Calculated properties

PW91 predicts that TiIr₂NiSi₄ in Pm, monoclinic has a calculated band gap of 0.00 eV.

optB88-vdW predicts that Cd₃BeS₃Se in R3m, rhombohedral has a calculated band gap of 1.43 eV.